First-principles data

crystal & symmetry & theory & result \\
\hline
monoclinic LiHTeO₄ & Pc, No. 7 & HSE06 & theoretical smallest valence-to-conduction band separation at the same k-point 4.53 eV \\
half-Heusler HfPtGe & F4̄3m, No. 216 & r2SCAN & formation energy from the elements -1.1 eV/atom \\
rhombohedral GeTaF₉ & R3̄, No. 148 & HSE06 & theoretical energy gap 7.1 eV \\
monoclinic LaAsP₄ & P2₁/m, No. 11 & r2SCAN & theoretical density 4.05 g/cm^3; decomposition energy (negative if stable) 4 meV/atom; E_coh per atom 4.07 eV/atom \\
hexagonal Sr₂Mg₂CuAs₃(0001) & P6₃/mmc, No. 194 & r2SCAN+rVV10 & IP 3.1 eV \\
orthorhombic CuInZrSe₂S & Pnma, No. 62 & HSE06 & theoretical energy gap 0.7 eV \\
Hf2RePt & Fm-3m & r2SCAN & theoretical density 17.33 g/cm^3; decomposition energy (negative if stable) 95 meV/atom; E_coh per atom 7.22 eV/atom; total DOS at the Fermi energy 0.83 per eV per atom \\
TiMo2In & P4/nmm & r2SCAN & total magnetic moment per atom 0.0 μ_B/atom \\
monoclinic Li₂GeSe₃ & P2₁/c, No. 14 & r2SCAN+rVV10 & B0 29 GPa \\
Hg2(S2)(SO4) & C2 & HSE06 & theoretical smallest valence-to-conduction band separation at the same k-point 3.42 eV \\
tetragonal ScHfTaO₆(110) & P4₂nm, No. 102 & r2SCAN & r2SCAN energy change on adsorption of H₂ without dissociation -0.25 eV \\
rhombohedral NiCr₂O₇ & R3̄, No. 148 & r2SCAN+U & B0 26 GPa \\